## 4H-SiC, P substituting for C neighboring Ti substituting for Si, 4H polytype, charge +1, C3v symmetry
RPBE at r2SCAN's lattice results
mean distance from P to 3 Si neighbours (for the defect's P): 2.163 Å